Simulation summary

With DFT-r2SCAN, we obtain for La3WO6Cl3 [P63/m] an electron polaron level below the CBM of 1.33 eV, a self-trapping energy E<sub>ST</sub> for electrons of 0.60 eV and an E<sub>CBM</sub> − E<sub>level</sub> for an electron self-trapped on tungsten of 1.33 eV.